First-principles data

α-pentatantalum trisilicide, temperature: 1800, phases: crystal by r2SCAN -> mean atomic volume of the crystalline phase from first-principles MD at 1800 K 16.43 A^3/atom
ZrSc$_{3}$N$_{4}$ (Cmmm), temperature: 1800, phases: crystal by r2SCAN -> mean atomic volume of the crystalline phase from first-principles MD at 1800 K 12.18 A^3/atom